DFT results

PBEsol+SOC gives a (0001) slab of α-quartz GeO2 (9.5 Å film) a CBM depth below vacuum of 4.73 eV.

DFT-PBEsol predicts that a (001) slab of fcc La (10.3 Å film) has a surface formation energy of 0.86 J/m².